Q: What does r²SCAN give for rhombohedral Ir4Zr2MgY (No. 166)?
A: The Y-site Vzz is 0.35 ×10²¹ V/m², the Y-site field-gradient asymmetry parameter is 0.00, the Mg-site Vzz is -0.22 ×10²¹ V/m², the Mg-site field-gradient asymmetry parameter is 0.00, the magnitude of the Mg quadrupole coupling constant is 1.04 MHz and the highest pure quadrupole resonance frequency of magnesium is 0.312 MHz.

Q: What does r²SCAN give for hexagonal Al3Ni2Sc (No. 191)?
A: The Ni-site Vzz is 0.80 ×10²¹ V/m², the Ni-site field-gradient asymmetry parameter is 0.30, the magnitude of the Ni quadrupole coupling constant is 3.12 MHz and the highest pure quadrupole resonance frequency of nickel is 1.58 MHz.

Q: What does r²SCAN+U+rVV10 give for monoclinic FeCs5O4 (No. 14)?
A: The Fe-site Vzz is 0.83 ×10²¹ V/m² and the Fe-site field-gradient asymmetry parameter is 1.

Q: What does r²SCAN+rVV10 give for cubic AmLiFr2Br6 (No. 225)?
A: The Fr-site Vzz is -0.63 ×10²¹ V/m², the Fr-site field-gradient asymmetry parameter is 0.00, the Li-site Vzz is 0.00 ×10²¹ V/m², the Br-site Vzz is 9.52 ×10²¹ V/m², the Br-site field-gradient asymmetry parameter is 0.15 and the magnitude of the Br quadrupole coupling constant is 71.1 MHz.